Calculated properties

When one Ar atom in hydrogenated amorphous silicon carbide (a-SiC:H, 42 at.% H, Si40C44H60 cell) (most favorable site in one cell, center to nearest glass atom 2.46 Å before insertion, shortest contact after insertion 2.56 Å for Ar–H) is calculated with r2SCAN on r2SCAN+rVV10 geometries (remark: not checked against measurements; the glass is a bond-switching model), the binding energy of the dissolved species in the host (free gas as zero, negative if bound) is 0.09 eV.
When an extra Li atom in amorphous SiOₓ with x = 1.5 (charge +1, Fermi level at mid-gap, mean over cells' lowest sites) is calculated with r2SCAN+rVV10 on r2SCAN geometries (remark: not checked against measurements; the glass is a bond-switching model), the E_sol vs. bulk Li is -1.06 eV and the dissolution energy with respect to a free Li atom is -2.68 eV.
When an extra indium atom in fluorosilicate glass (SiOF) with F content of 7% (+2 charge state, Fermi level at the middle of the gap, averaged over supercells using the most stable site in each) is calculated with r2SCAN+rVV10 on r2SCAN geometries (remark: not checked against measurements; the glass is a bond-switching model), the E_sol vs. bulk In is 3.56 eV and the dissolution energy with respect to a free In atom is 0.92 eV.
When B at a vacancy trap on the Co sublattice of cobalt monoaluminide (space group Pm-3m, cubic) (B coordination: 8 Al + 6 Co, vacancy E_f included, reference states: α-B (rhombohedral) and pure Co) is calculated with r2SCAN+rVV10 on rescaled r2SCAN geometries (remark: not checked against measurements; run without spin, though r2SCAN would give the crystal moments), the solution energy without ZPE correction is 3.00 eV.